| compound | system | functional | remark | quadrupole coupling C_Q of ⁷¹Ga [MHz] |
|---|---|---|---|---|
| non-crystalline Ga-Zn oxide of metal composition Ga:Zn = 5:1 | Ga atom (bonded to 5 O at 1.92 to 1.97 Å), defect-free, melt-quenched sample 3 | HSE06 on r2SCAN geometries | such values missed their lab check; a learned potential made the glass | 14.1 |